Calculated properties

crystal	symmetry	case	theory	remark	result
Sr₃Al₂As₄	C2/c	-	GGA-PBEsol	-	computed electronic band gap 1.10 eV
SnSi₃	Pmmn	under biaxial strain of -2.25% in the (010) plane, other dimensions fixed	evGW0@r2SCAN	-	computed electronic band gap 0.70 eV
BaSrZn₂O₄	Pmn2₁	-	vdW-DF-cx	doubtful: it includes the strain energy of another functional's geometry	enthalpy of mixing ΔH_mix from the Pnma end members SrZnO₂ and BaZnO₂ 10.75 meV/atom
MgCuLa	P6̄2m	-	r2SCAN+SOC	-	volume per atom 24.8 Å³ per atom